Computed values

At the DFT-PBE level, CHfNZr (R3m) ((0001) biaxial strain, ε = -1%) shows a lattice constant a of 3.237 Å, a lattice constant c of 16.14 Å, a density of 10.06 g/cm³, a mean distance to the nearest neighbour of 2.289 Å, a shortest distance from Hf to its first shell of neighbours of 2.277 Å and a longest distance from Hf to its first shell of neighbours of 2.295 Å.
According to DFT-r2SCAN, NbH (I4/mmm) (-0.75% biaxial strain in the (001) plane) (remark: without LO-TO splitting) has a top optical phonon of 1630 cm-1.